formula  symmetry  case  theory  result  measured
AuCuSn2  Pnnm  (001) surface, 6.5 Å film  SCAN  work function 4.57 eV  -
zinc blende HgSe (110)  -  4.3 Å thick  rSCAN  E<sub>vac</sub> − E<sub>VBM</sub> 5.63 eV  HgSe (F-43m): ionisation energy 5.8 eV (photoelectric threshold)
Hf<sub>2</sub>SSe<sub>3</sub>  C2/m  sheet, 1-layer  optB88-vdW  electron affinity 5.25 eV  -
CdPbSSe (11-20)  R3m  8.1 Å thick  PBEsol  surface energy γ 0.38 J m-2  -
As<sub>2</sub>Se<sub>3</sub>  P2<sub>1</sub>/c  -  HSE06  theoretical band-gap energy 1.51 eV  optical gap 2.0 eV (monoclinic, single crystal, 10 K, direct-transition fit to absorption edge)
InTeI  P21/c  sheet, 2 layers  PET-OMat-S+D3(BJ) (machine-learned potential)  cleaving energy 0.27 J m-2  -
O1-CoO2  P-3m1  sheet, 1 layer  LDA+U  magnetic moment 0.33 μB/atom  -
TaNbN2  P-6m2  neutral N interstitial, 32-atom cell  PBE  maximum host-atom displacement Δr<sub>max</sub> 0.624 Å  -